DFT results

crystal; space group; functional; Tl 6s electron count per atom (filled states); occupied Tl 6s band center relative to the valence band maximum [eV]; Tl 6p electron count per atom (filled states); occupied Tl 6p band center relative to the valence band maximum [eV]; O 2p electron count per atom (filled states); occupied O 2p band center relative to the valence band maximum [eV]
monoclinic LiO3SrTl; P21/m, #11; r²SCAN; 0.9; -5.05; 0.8; -2.48; 5.2; -1.42